Calculated properties

According to PBEsol, the band of the O-H stretch of OH bonded to Si (2 modes per cell) at the reacting site after the step O-Hf(C5H5)2Cl* + H2O → O-Hf(C5H5)2(OH)* + HCl (earlier: HfCp2Cl2 binds at O-H and loses Cl as HCl) on low-cristobalite SiO2(101) (single-silanol coverage: 4.9 nm⁻²) (1.6 nm² cell) (remark: not checked against measurements; another conformer than in r2SCAN+rVV10; the product may have lower forms; rough, from few k-points) has an in-plane IR intensity per cell (x + y) of 120 km/mol.